First-principles data

We ran r²SCAN on the 36 Ga atoms in amorphous In-Ga-Zn-O (In:Ga:Zn = 2:3:1) (defect-free, quenched sample 2) (remark: not checked against measurements; a learned potential made the glass) and found that its one-sigma scatter of initial-state 1s BE shifts among Ga atoms is 0.29 eV, its lowest initial-state Ga 1s BE shift relative to the site average is -0.56 eV and its initial-state E_B,max − ⟨E_B⟩ for the Ga 1s level of these atoms is 0.49 eV.

When free-standing monolayer 1T-HfSe2 with two Se vacancies, one in each face and as close as they can be (in a periodic sheet of 46 atoms) is calculated with r2SCAN+rVV10 (remark: the spin state depends on the k-mesh), the energy of the highest occupied state referenced to the vacuum level is -4.89 eV and the E_LUMO vs. vacuum is -4.80 eV.

We ran ωB97M-V//r2SCAN+rVV10 on the reaction [C4H10O3P]H* + HfCl4 → [C4H10O3P]HfCl3* + HCl at a full inhibitor layer of butylphosphonic acid (bound by BuPO3H2 + OH* → PC4H10O3* + H2O; 3.4 per nm²) on OH-terminated amorphous TiO2 (4.1 OH nm⁻²) (1.46 nm² cell) (remark: not checked against measurements; one patch of a glass that a learned potential made) and found that its overall reaction energy, separated reactants to separated products is -0.98 eV.

When the reaction Ru(EtCp)(NC4H4) → C11H12NRu* + H* (by C-H scission; Ru(EtCp)(NC4H4) = (ethylcyclopentadienyl)(pyrrolyl)ruthenium) at a full inhibitor layer of butanethiol (bound by BuSH → C4H9S* + ½ H2; 5.7 per nm²) on bare Ru(0001) (1.57 nm² cell, gas at 10 Pa) is calculated with transition-state theory on optB88-vdW//r2SCAN+rVV10 (remark: not checked against measurements; from a constrained structure, not a true saddle; the inhibitors move aside, over an unknown barrier; with estimated vibrations), the E_a(from adsorbed state, 250 °C) in the Arrhenius rate law is 5.63 eV, the decadic logarithm of the rate coefficient in s⁻¹ for reaction out of the adsorbed state at 250 °C is -41.6 and the log10 of the probability of reaction per gas-surface collision at 250 °C is -54.0.

When an O atom (bonded to 2 In and 1 Ga; 2.72 Å from the defect) at interstitial H (charge -1; as a hydroxyl; nearest metals Ga at 2.4 Å, Ga at 2.5 Å, Zn at 2.5 Å, Zn at 3.2 Å and In at 3.4 Å) in low-density a-InGaZnO4 (ρ = 4.75 g/cm³) is calculated with HSE06 on r2SCAN geometries (remark: such values missed their lab check; a learned potential made the glass; metals trap two of the electrons, and in HSE06 such forms are almost never as stable as charge +1; includes a lasting rearrangement of the glass), the nuclear quadrupole coupling constant C_Q of ¹⁷O is 4.68 MHz.

We ran transition-state theory on rev-vdW-DF2//r2SCAN+rVV10 on the reaction C7H5O* + H2O → benzaldehyde + OH* at a full inhibitor layer of benzaldehyde (bound by benzaldehyde → C7H5O* + ½ H2; 2.0 per nm²) on clean (110) facet of W (1.48 nm² cell, gas at 10 Pa) (remark: r2SCAN+rVV10 missed its lab check on layers' densities and losses; includes a rearrangement of the surface) and found that its E_a(from adsorbed state, 250 °C) in the Arrhenius rate law is 0.27 eV and its decadic logarithm of the rate coefficient in s⁻¹ for reaction out of the adsorbed state at 250 °C is 10.3.

When the (Si_Al + Mg_Al) complex in wurtzite AlN (in its lowest form at each charge) is calculated with DD-r2SCAN (remark: not checked against measurements), the relaxation volume of the defect with charge 0 is 1.0 Å³, the biaxial strain coefficient of the formation energy, (001) plane, tensile strain positive, charge state q = 0 is -35 meV/%, the strain derivative of the defect formation energy for uniaxial stress along [100] (tensile strain positive), charge state 0, minimum over defect orientations is -22 meV/% and the strain sensitivity of the defect formation energy under [100] uniaxial tensile stress, signed maximum over orientations (q = 0) is -7 meV/%.

When a substitutional Ag impurity at a lattice site 1.8 Å beneath the (100) surface of Cu is calculated with rev-vdW-DF2 (remark: this method missed its lab check on pure metals), the substitution energy E_sub (Ag on the Cu site, elemental solid reference states) is 0.45 eV and the solute segregation energy (zero at the corresponding site 5.4 Å deep, negative where this site is more stable) is 0.04 eV.

We ran r2SCAN + T-matrix and Boltzmann transport on the Hf_In defect in ZB InAs (charge +1, no free-carrier scattering, 1e20 defects/cm³) (remark: this method missed its lab check on dopants that give free carriers; the defect's scattering is probably a little low; the host's gap nearly or wholly closes in this functional) and found that its κ_lat at 300 K with the defect modeled as a pure force-constant perturbation is 16.9 W m-1 K-1.

We ran DD-r2SCAN on the Li_Mg defect in periclase (MgO) (in its lowest form at each charge) (remark: not checked against measurements) and found that its (0/1−) acceptor level above the valence band is 1.40 eV, its pressure derivative of the (0/-1) level position above the valence-band maximum is -3 meV/GPa and its pressure coefficient of the (0/-1) transition level relative to the conduction band, as depth below the CBM is 68 meV/GPa. Experimentally, MgO (Fm-3m) has a defect level above the valence band of 0.69 eV (single crystal, for Li, acceptor, Li on Mg site, [Li]0 to [Li]- + hole, thermal activation energy of relaxation, thermally stimulated depolarization).

We ran rev-vdW-DF2 on CpH* on NiAl(110) (Al/Ni termination) and found that its vibrational zero-point energy change accompanying adsorption is 0.01 eV, its Bader net charge Q_ads is -0.63 e, its ΔΦ upon adsorption (1 adsorbate per 0.94 nm²) is -0.93 eV and its ω_max of the adsorbate (harmonic) is 3074 cm-1.

We ran HSE06 on r2SCAN+rVV10 geometries on Hf-alloyed RP Sr2TiO4 (2 Ti → Hf per 4 f.u.) (lowest arrangement found, stress-free, space group P21/c) (remark: not checked against measurements) and found that its calculated band gap is 4.21 eV.

We ran RPBE ΔSCF on r2SCAN+rVV10 geometries on a surface Ir atom (bonded to 9 Ir, and to N of the adsorbate; 0.1 Å above the adsorbate-free surface's top heavy atom; one of 3 alike) beside reacted Sn(NMe2)4 (split into C6H18N3Sn (on Ir) and C2H6N (on Ir)) on uncovered (111) face of iridium (coverage 0.98 per nm²) (remark: its lab check passed, but had no case like this; other products may be lower) and found that its Ir 4f7/2 XPS peak position on a Fermi-referenced binding-energy scale calibrated with one measured line is 60.66 eV and its Ir 4f7/2 relative binding energy (substrate line set to zero) is -0.15 eV.

We ran r²SCAN on the Σ17(410)[001] STGB in rocksalt ZrN and found that its largest interstitial void radius, measured to the nearest nucleus is 2.90 Å.

We ran GGA-PBEsol on the band of the Mo-F stretch of F bonded to Mo (mixed with the bend of OH bonded to two Al; the lower in wavenumber of 2 such; one mode per cell) at the reacting site after the step O-H* + MoF6 → O-MoF5* + HF on surface-hydroxylated α-Al2O3(0001) with bridge-bonded OH at an areal density of 15.3 nm⁻² (1.4 nm² cell) (remark: such values missed their lab check in r2SCAN+rVV10; the product may have lower forms; less sure, as it couples to atoms that were held) and found that its wave number (harmonic) is 560 cm-1.

When an adatom of N on free-standing monolayer h-BN is calculated with r2SCAN+rVV10 (remark: not checked against measurements), the zero-charge defect formation energy, N2 gas reservoir is 4.59 eV, the formation energy in charge state 0 with the chemical potentials at the B-rich limit is 7.28 eV and the formation energy in charge state 0 with the chemical potentials at the N-rich limit is 4.59 eV.